Compound & Symmetry & measured & Functional & Result \\
\hline
Sc$_{12}$MgCo$_5$ & Immm & - & r²SCAN & volume 19.8 Å³ per atom \\
Ag$_5$Au$_4$Sn & P$\bar{1}$ & - & r²SCAN & product of λ and the phonons' mean square energy in r2SCAN 33 meV²; logarithmic mean energy of the phonons that couple in r2SCAN 7.9 meV \\
Ba$_4$Lu$_6$O$_{13}$ & Iba2 & - & r²SCAN, of the electrons alone, at long wavelengths & birefringence 0.027; refractive index 1.973 \\
Cd$_2$SnSiAs$_4$ & I$\bar{4}$ & - & r²SCAN & lattice thermal conductivity in its best direction at 300 K by the Boltzmann equation in r2SCAN 6.31 W/(m K) \\
forsterite (magnesium orthosilicate) & Pnma & formation enthalpy -512.6 kcal/mol (298 K) & r²SCAN+U & energy of formation -3.16 eV per atom \\
CsGdZnO3 & Cmcm & - & derived from displacements and Berry phases for the dielectric response (r²SCAN) & lowest polar vibration 23 cm⁻¹ \\
zinc-blende GaAs & F-43m & formation enthalpy -71 kJ/mol (298 K) & r²SCAN & energy of formation -0.45 eV per atom \\
fergusonite lanthanum niobate & C2/c & - & r²SCAN & net moment 0.00 μB per atom \\